First-principles data

compound; space group; functional; remark; result
trimolybdenum silicide; Pm-3n; PBEsol + non-self-consistent spin-orbit coupling on rescaled r2SCAN geometries; not checked against measurements; bulk ballistic conductance per area at 300 K (along [1-21]) 0.775 ×10¹⁵ S/m²
IrAl; Pm-3m; PBEsol + non-self-consistent spin-orbit coupling on rescaled r2SCAN geometries; not checked against measurements; bulk ballistic conductance per area at 300 K (along [011]) 0.307 ×10¹⁵ S/m²